Compound & Case & Method & Remark & Mo 3d5/2 binding energy (referenced to the Fermi level, calibrated to one measured line) [eV] & Mo 3d5/2 CLS relative to the substrate component [eV] & Initial-state Mo 3d5/2 chemical shift referenced to the substrate signal [eV] & Final-state contribution to the Mo 3d5/2 core-level shift relative to the substrate peak [eV] \\
\hline
clean (110) surface of molybdenum & surface Mo atom (bonded to 10 Mo, and to Cl of the adsorbate; level with the adsorbate-free surface's top heavy atom; one of 6 alike) beside the adsorbed product of the step MoOCl4 → MoOCl3* + Cl*, coverage 0.89 per nm² & r2SCAN ΔSCF on r2SCAN+rVV10 geometries & its lab check passed, but had no case like this; the product may have lower forms & 227.76 & -0.14 & 0.00 & -0.14 \\